Calculated properties

GGA-PBE predicts that the Ru-Al compound RuAl2 in I4/mmm has a lowest zone-center optical phonon frequency (negative if imaginary) of 246.7 cm-1. PET-MAD-S 1.6 (machine-learned potential) predicts that Ti3MoSi3Ge in Pm (-2% biaxial strain in the (001) plane) has a cell volume per atom of 14.8 A^3/atom.